First-principles data

DFT (r2SCAN) predicts that the (001) facet of CoGeO3 (No. 15) (7.4 Å thick) has a surface energy per unit area of 1.37 J/m2.

rVV10 predicts that the (100) facet of ordered MgSe0.8Te0.2 (No. 119) (6.4 Å thick) has a surface energy per unit area of 0.57 J/m2.